We ran HSE06 on r2SCAN geometries on a Zn atom (bonded to 4 O; 3.74 Å from the defect) at interstitial H (charge -1; as a hydroxyl; nearest metals Zn at 2.3 Å, Ga at 2.4 Å, Ga at 2.5 Å, Ga at 2.7 Å and Ga at 2.8 Å) in a-GaZnO (Ga:Zn = 2:1) (remark: such values missed their lab check; a learned potential made the glass; metals trap two of the electrons; includes a lasting rearrangement of the glass) and found that its ⁶⁷Zn quadrupole coupling C_Q (eQV_zz/h) is 21.6 MHz.
We ran DFT-r2SCAN on Hf on Al's site next to Y on Al's site in alpha-Al2O3 (R-3c) (charge +1, atom: O with 2 Al at 1.87 to 1.88 Å, 1 Hf at 2.09 Å and 1 Y at 2.36 Å, 2.1 Å from the defect) and found that its ground-state Bader charge of O is -1.53 e and its shift in the QTAIM atomic charge of O from its value in the defect-free crystal is 0.14 e.
When AlN in the flat-layer P6_3/mmc-type hexagonal structure (planarity imposed), cation sites 6.25% occupied by Hf and 2.08% vacant for charge neutrality (epitaxial constraint: wurtzite-phase (0001), biaxial strain -3%, single quasirandom configuration, Al$_{44}$Hf$_{3}$N$_{48}$) is calculated with DFT-PBEsol (remark: not checked against measurements), the relative energy with respect to the wurtzite film is 541.6 meV per formula unit.
We ran RPBE on r2SCAN geometries on Mg dissolved in W$_{2}$C (tungsten semicarbide) (P$\bar{3}$1m, no. 162) (chemical-potential range limited by precipitation of the pure elements or by vacancies forming spontaneously, without other compounds as competing phases) (remark: not checked against measurements) and found that its equilibrium interstitial diffusion activation energy Q in the W-rich limit, measured from its lowest-energy site is 6.66 eV and its equilibrium interstitial diffusion activation energy Q in the C-rich limit, measured from its lowest-energy site is 6.72 eV.